Calculated properties

PBEsol gives HfO₂ in the tetragonal P42/nmc phase with 6.25% cerium substitution on the cation sublattice (fully relaxed, single Hf₃₀Ce₂O₆₄ SQS) a shortest cell edge in the pseudocubic setting of 5.067 Å, an intermediate edge length of the pseudocubic cell of 5.070 Å and a maximum pseudocubic lattice parameter of 5.182 Å.
LDA gives antipolar orthorhombic HfO₂ (Pbca) with 3.12 cat.% La, 3.12 cat.% Sc and charge-compensating oxygen vacancies (1.56% of O sites) (fully relaxed, single Hf₃₀LaScO₆₃ SQS) (remark: not checked against measurements) a shortest cell edge in the pseudocubic setting of 4.955 Å, an intermediate edge length of the pseudocubic cell of 5.025 Å and a maximum pseudocubic lattice parameter of 5.186 Å.
PBEsol gives HfO₂ in the antipolar orthorhombic phase, space group Pbca (No. 61) (in-plane cell vectors of the polar phase's (001) plane scaled by -1% biaxial strain, own orientation of lowest energy) (remark: not checked against measurements) a shortest cell edge in the pseudocubic setting of 4.968 Å, an intermediate edge length of the pseudocubic cell of 5.069 Å and a maximum pseudocubic lattice parameter of 5.176 Å.
HSE06 gives In/Nb co-doped tetragonal HfO₂ (P42/nmc) with 3.12% In and 3.12% Nb on the cation sites (fully relaxed, single Hf₃₀InNbO₆₄ SQS) (remark: not checked against measurements; the tetragonal cell is distorted, and is tetragonal only on average) a shortest cell edge in the pseudocubic setting of 5.063 Å, an intermediate edge length of the pseudocubic cell of 5.073 Å and a maximum pseudocubic lattice parameter of 5.208 Å.
r²SCAN gives monoclinic (P21/c) Hf0.5Zr0.5O2 with Ti on 12.5% of the cation sites (clamped to the polar phase's (001) plane at +2% biaxial strain, in its own lowest orientation, one quasi-random Hf14Zr14Ti4O64 cell) (remark: not checked against measurements) a shortest cell edge in the pseudocubic setting of 5.103 Å, an intermediate edge length of the pseudocubic cell of 5.109 Å and a maximum pseudocubic lattice parameter of 5.371 Å.
LDA gives monoclinic (P21/c) ZrO2 with Gd on 6.25% of the cation sites and compensating vacancies on 1.56% of the O sites (clamped to the polar phase's (001) plane at 0% biaxial strain, in its own lowest orientation, one quasi-random Zr30Gd2O63 cell) (remark: not checked against measurements) a shortest cell edge in the pseudocubic setting of 5.043 Å, an intermediate edge length of the pseudocubic cell of 5.216 Å and a maximum pseudocubic lattice parameter of 5.275 Å.
r²SCAN predicts that tetragonal La:ZrO₂ (space group P42/nmc) with 6.25% La on the cation sublattice, 1.56% compensating vacancies on the O sublattice and sequential dopant filling of adjacent cation layers perpendicular to the polar phase's c axis (unstrained Zr₃₀La₂O₆₃ supercell) (remark: not checked against measurements) has a shortest cell edge in the pseudocubic setting of 5.130 Å, an intermediate edge length of the pseudocubic cell of 5.133 Å and a maximum pseudocubic lattice parameter of 5.233 Å.
PBEsol gives Ge-doped monoclinic ZrO₂ (P21/c, 12.5% of cation sites) with the dopants successively filling adjacent cation planes perpendicular to the a axis of the polar phase (unstrained Zr₂₈Ge₄O₆₄ supercell) (remark: not checked against measurements) a shortest cell edge in the pseudocubic setting of 5.109 Å, an intermediate edge length of the pseudocubic cell of 5.114 Å and a maximum pseudocubic lattice parameter of 5.317 Å.
r²SCAN predicts that Pca2₁ ZrO₂ with 6.25% Ge on the cation sites (ε_xx = ε_yy = +2% referred to the polar phase's (111) plane, this phase's own lowest-energy orientation, one SQS realization, Zr₃₀Ge₂O₆₄) (remark: not checked against measurements; the best-oriented polar phase is strongly distorted) has a shortest cell edge in the pseudocubic setting of 5.087 Å, an intermediate edge length of the pseudocubic cell of 5.100 Å and a maximum pseudocubic lattice parameter of 5.366 Å.
r²SCAN gives scandium-doped Hf₀.₅Zr₀.₅O₂ in the polar Pca2_1 phase, Sc on 6.25% of cation sites with compensating V_O on 1.56% of O sites (ε_xx = ε_yy = -1% referred to the polar phase's (111) plane, this phase's own lowest-energy orientation, one SQS realization, Hf₁₅Zr₁₅Sc₂O₆₃) (remark: not checked against measurements) a shortest cell edge in the pseudocubic setting of 5.040 Å, an intermediate edge length of the pseudocubic cell of 5.072 Å and a maximum pseudocubic lattice parameter of 5.230 Å.
r²SCAN predicts that non-polar orthorhombic (Pbcn) HfO2 with Zr on 25% of the cation sites, with the dopants filling adjacent cation planes in turn, normal to the polar phase's a axis (unstrained Hf₂₄Zr₈O₆₄ supercell) has a shortest cell edge in the pseudocubic setting of 4.924 Å, an intermediate edge length of the pseudocubic cell of 5.226 Å and a maximum pseudocubic lattice parameter of 5.739 Å.
LDA gives In-doped tetragonal (P42/nmc) HfO₂ with In on 6.25% of cation sites and compensating vacancies on 1.56% of O sites (ε_xx = ε_yy = 0% referred to the polar phase's (001) plane, this phase's own lowest-energy orientation, one SQS realization, Hf₃₀In₂O₆₃) (remark: not checked against measurements; the tetragonal cell is distorted, and is tetragonal only on average) a shortest cell edge in the pseudocubic setting of 4.987 Å, an intermediate edge length of the pseudocubic cell of 5.031 Å and a maximum pseudocubic lattice parameter of 5.184 Å.